DFT results

1. AgInZrSe3 (space group P21/m): r2SCAN+rVV10 shifted to the HSE06 gap calculated E_onset − E_g 0.32 eV, absorption threshold for vertical transitions at α = 10 μm⁻¹ 2.06 eV, optical absorption coefficient for vertical transitions at a wavelength of 589 nm 13 per μm, ideal solar cell efficiency η (thickness L = 0.5 μm, direct absorption) 20.7 %
2. KNb2PS10 (space group Pca21): r2SCAN+rVV10 shifted to the HSE06 gap calculated E_onset − E_g 0.06 eV, absorption threshold for vertical transitions at α = 10 μm⁻¹ 3.27 eV, optical absorption coefficient for vertical transitions at a wavelength of 589 nm 0.00 per μm, ideal solar cell efficiency η (thickness L = 0.5 μm, direct absorption) 11.9 %
3. orthorhombic perovskite CaVO3: r2SCAN+U shifted to the HSE06 gap calculated E_onset − E_g 0.22 eV, absorption threshold for vertical transitions at α = 10 μm⁻¹ 2.54 eV, optical absorption coefficient for vertical transitions at a wavelength of 589 nm 8.3 per μm, ideal solar cell efficiency η (thickness L = 0.5 μm, direct absorption) 20.9 %
4. KBiMgI6 (space group P312): r2SCAN shifted to the HSE06 gap + spin-orbit coupling calculated E_onset − E_g 0.01 eV, absorption threshold for vertical transitions at α = 10 μm⁻¹ 2.55 eV, optical absorption coefficient for vertical transitions at a wavelength of 589 nm 0.00 per μm, ideal solar cell efficiency η (thickness L = 0.5 μm, direct absorption) 14.3 %
5. Ca6AsP2Cl3 (space group C2/m): r2SCAN+rVV10 shifted to the HSE06 gap calculated E_onset − E_g 0.24 eV, absorption threshold for vertical transitions at α = 10 μm⁻¹ 2.73 eV, optical absorption coefficient for vertical transitions at a wavelength of 589 nm 0.00 per μm, ideal solar cell efficiency η (thickness L = 0.5 μm, direct absorption) 12.5 %
6. Li3YPu2Te6 (space group C2/m): r2SCAN+rVV10 shifted to the HSE06 gap calculated E_onset − E_g 0.31 eV, absorption threshold for vertical transitions at α = 10 μm⁻¹ 2.58 eV, optical absorption coefficient for vertical transitions at a wavelength of 589 nm 4.3 per μm, ideal solar cell efficiency η (thickness L = 0.5 μm, direct absorption) 21.1 %
7. Na3Sc2TcO6 (space group C2/m): r2SCAN shifted to the HSE06 gap calculated E_onset − E_g 1.25 eV, absorption threshold for vertical transitions at α = 10 μm⁻¹ 3.94 eV, optical absorption coefficient for vertical transitions at a wavelength of 589 nm 0.00 per μm, ideal solar cell efficiency η (thickness L = 0.5 μm, direct absorption) 4.2 %
8. LiAcTh2N4 (space group Cmcm): r2SCAN shifted to the HSE06 gap calculated E_onset − E_g 0.65 eV, absorption threshold for vertical transitions at α = 10 μm⁻¹ 3.38 eV, optical absorption coefficient for vertical transitions at a wavelength of 589 nm 0.78 per μm, ideal solar cell efficiency η (thickness L = 0.5 μm, direct absorption) 12.8 %
9. Zr2FeNiSb2 (space group R3m): r2SCAN shifted to the HSE06 gap calculated E_onset − E_g 0.32 eV, absorption threshold for vertical transitions at α = 10 μm⁻¹ 2.03 eV, optical absorption coefficient for vertical transitions at a wavelength of 589 nm 23 per μm, ideal solar cell efficiency η (thickness L = 0.5 μm, direct absorption) 22.9 %
10. GeSi2Se6 (space group C2/c): r2SCAN+rVV10 shifted to the HSE06 gap calculated E_onset − E_g 0.37 eV, absorption threshold for vertical transitions at α = 10 μm⁻¹ 2.72 eV, optical absorption coefficient for vertical transitions at a wavelength of 589 nm 0.0064 per μm, ideal solar cell efficiency η (thickness L = 0.5 μm, direct absorption) 11.8 %
11. NaInSeS (space group I212121): r2SCAN+rVV10 shifted to the HSE06 gap calculated E_onset − E_g 0.09 eV, absorption threshold for vertical transitions at α = 10 μm⁻¹ 3.69 eV, optical absorption coefficient for vertical transitions at a wavelength of 589 nm 0.00 per μm, ideal solar cell efficiency η (thickness L = 0.5 μm, direct absorption) 7.4 %
12. NaFe2O3 (space group P21/m): r2SCAN+U shifted to the HSE06 gap calculated E_onset − E_g 1.36 eV, absorption threshold for vertical transitions at α = 10 μm⁻¹ 3.03 eV, optical absorption coefficient for vertical transitions at a wavelength of 589 nm 0.00 per μm, ideal solar cell efficiency η (thickness L = 0.5 μm, direct absorption) 4.3 %
13. Na2PmErTe4 (space group P2/m): r2SCAN+rVV10 shifted to the HSE06 gap (remark: 4f levels left out) calculated E_onset − E_g 0.97 eV, absorption threshold for vertical transitions at α = 10 μm⁻¹ 2.84 eV, optical absorption coefficient for vertical transitions at a wavelength of 589 nm 0.19 per μm, ideal solar cell efficiency η (thickness L = 0.5 μm, direct absorption) 9.6 %
14. ordered Sn0.5Ge0.5S (space group Pmc21): r2SCAN+rVV10 shifted to the HSE06 gap calculated E_onset − E_g 0.53 eV, absorption threshold for vertical transitions at α = 10 μm⁻¹ 2.20 eV, optical absorption coefficient for vertical transitions at a wavelength of 589 nm 5.8 per μm, ideal solar cell efficiency η (thickness L = 0.5 μm, direct absorption) 17.6 %
15. SrZn2As2 (space group Pnma): r2SCAN shifted to the HSE06 gap calculated E_onset − E_g 0.43 eV, absorption threshold for vertical transitions at α = 10 μm⁻¹ 2.15 eV, optical absorption coefficient for vertical transitions at a wavelength of 589 nm 8.6 per μm, ideal solar cell efficiency η (thickness L = 0.5 μm, direct absorption) 21.0 %
16. Ba6AuP3 (space group P21/m): r2SCAN shifted to the HSE06 gap + spin-orbit coupling calculated E_onset − E_g 0.09 eV, absorption threshold for vertical transitions at α = 10 μm⁻¹ 0.49 eV, optical absorption coefficient for vertical transitions at a wavelength of 589 nm 21 per μm, ideal solar cell efficiency η (thickness L = 0.5 μm, direct absorption) 2.8 %
17. Tl2FeSnF6 (space group Pmmn): r2SCAN+U shifted to the HSE06 gap calculated E_onset − E_g 1.50 eV, absorption threshold for vertical transitions at α = 10 μm⁻¹ 4.49 eV, optical absorption coefficient for vertical transitions at a wavelength of 589 nm 0.00 per μm, ideal solar cell efficiency η (thickness L = 0.5 μm, direct absorption) 2.2 %
18. Ba3NiSb2O9 (space group P-3m1): r2SCAN+U shifted to the HSE06 gap calculated E_onset − E_g 0.56 eV, absorption threshold for vertical transitions at α = 10 μm⁻¹ 4.25 eV, optical absorption coefficient for vertical transitions at a wavelength of 589 nm 0.00 per μm, ideal solar cell efficiency η (thickness L = 0.5 μm, direct absorption) 10.5 %
19. SrCaOTe (space group P4/nmm): r2SCAN shifted to the HSE06 gap calculated E_onset − E_g 0.35 eV, absorption threshold for vertical transitions at α = 10 μm⁻¹ 3.66 eV, optical absorption coefficient for vertical transitions at a wavelength of 589 nm 0.00 per μm, ideal solar cell efficiency η (thickness L = 0.5 μm, direct absorption) 4.3 %
20. RbCeMnTe3 (space group Cmcm): r2SCAN+rVV10 shifted to the HSE06 gap calculated E_onset − E_g 0.13 eV, absorption threshold for vertical transitions at α = 10 μm⁻¹ 3.61 eV, optical absorption coefficient for vertical transitions at a wavelength of 589 nm 0.00 per μm, ideal solar cell efficiency η (thickness L = 0.5 μm, direct absorption) 6.3 %
21. FrZnCmTe3 (space group Cmcm): r2SCAN+rVV10 shifted to the HSE06 gap calculated E_onset − E_g 0.27 eV, absorption threshold for vertical transitions at α = 10 μm⁻¹ 2.78 eV, optical absorption coefficient for vertical transitions at a wavelength of 589 nm 0.00 per μm, ideal solar cell efficiency η (thickness L = 0.5 μm, direct absorption) 13.1 %
22. PaOS (space group P4/nmm): r2SCAN shifted to the HSE06 gap calculated E_onset − E_g 0.05 eV, absorption threshold for vertical transitions at α = 10 μm⁻¹ 1.01 eV, optical absorption coefficient for vertical transitions at a wavelength of 589 nm 19 per μm, ideal solar cell efficiency η (thickness L = 0.5 μm, direct absorption) 29.5 %
23. BaBiBS4 (space group P21/m): r2SCAN shifted to the HSE06 gap calculated E_onset − E_g 0.19 eV, absorption threshold for vertical transitions at α = 10 μm⁻¹ 3.01 eV, optical absorption coefficient for vertical transitions at a wavelength of 589 nm 0.00 per μm, ideal solar cell efficiency η (thickness L = 0.5 μm, direct absorption) 8.1 %
24. RbMnOsO6 (space group P312): r2SCAN shifted to the HSE06 gap calculated E_onset − E_g 0.03 eV, absorption threshold for vertical transitions at α = 10 μm⁻¹ 2.88 eV, optical absorption coefficient for vertical transitions at a wavelength of 589 nm 1.6 per μm, ideal solar cell efficiency η (thickness L = 0.5 μm, direct absorption) 22.1 %
25. KTlS3 (space group Cmc21): r2SCAN+rVV10 shifted to the HSE06 gap calculated E_onset − E_g 0.08 eV, absorption threshold for vertical transitions at α = 10 μm⁻¹ 2.82 eV, optical absorption coefficient for vertical transitions at a wavelength of 589 nm 3.4 per μm, ideal solar cell efficiency η (thickness L = 0.5 μm, direct absorption) 26.4 %
26. ordered SnTe0.5Se1.5 (space group Pm): r2SCAN+rVV10 shifted to the HSE06 gap calculated E_onset − E_g 0.36 eV, absorption threshold for vertical transitions at α = 10 μm⁻¹ 1.69 eV, optical absorption coefficient for vertical transitions at a wavelength of 589 nm 22 per μm, ideal solar cell efficiency η (thickness L = 0.5 μm, direct absorption) 7.4 %
27. ordered Ba1.5Ca0.5PN3 (space group P-3m1): r2SCAN shifted to the HSE06 gap calculated E_onset − E_g 1.71 eV, absorption threshold for vertical transitions at α = 10 μm⁻¹ 4.63 eV, optical absorption coefficient for vertical transitions at a wavelength of 589 nm 0.0055 per μm, ideal solar cell efficiency η (thickness L = 0.5 μm, direct absorption) 1.4 %
28. RbNp2SbS8 (space group Cm): r2SCAN+rVV10 shifted to the HSE06 gap calculated E_onset − E_g 0.33 eV, absorption threshold for vertical transitions at α = 10 μm⁻¹ 2.63 eV, optical absorption coefficient for vertical transitions at a wavelength of 589 nm 0.14 per μm, ideal solar cell efficiency η (thickness L = 0.5 μm, direct absorption) 15.1 %
29. Cu3MnV4O14 (space group P1): r2SCAN+U shifted to the HSE06 gap calculated E_onset − E_g 0.00 eV, absorption threshold for vertical transitions at α = 10 μm⁻¹ 2.12 eV, optical absorption coefficient for vertical transitions at a wavelength of 589 nm 0.00 per μm, ideal solar cell efficiency η (thickness L = 0.5 μm, direct absorption) 15.0 %
30. Ba2BiInTe5 (space group Cmc21): r2SCAN+rVV10 shifted to the HSE06 gap calculated E_onset − E_g 0.21 eV, absorption threshold for vertical transitions at α = 10 μm⁻¹ 2.39 eV, optical absorption coefficient for vertical transitions at a wavelength of 589 nm 6.5 per μm, ideal solar cell efficiency η (thickness L = 0.5 μm, direct absorption) 25.8 %
31. Ag6Br5Cl (space group P3m1): r2SCAN+rVV10 shifted to the HSE06 gap calculated E_onset − E_g 0.12 eV, absorption threshold for vertical transitions at α = 10 μm⁻¹ 4.23 eV, optical absorption coefficient for vertical transitions at a wavelength of 589 nm 0.00 per μm, ideal solar cell efficiency η (thickness L = 0.5 μm, direct absorption) 12.7 %
32. Tl5TaS4Cl2 (space group Amm2): r2SCAN+rVV10 shifted to the HSE06 gap calculated E_onset − E_g 0.41 eV, absorption threshold for vertical transitions at α = 10 μm⁻¹ 3.25 eV, optical absorption coefficient for vertical transitions at a wavelength of 589 nm 0.00 per μm, ideal solar cell efficiency η (thickness L = 0.5 μm, direct absorption) 7.0 %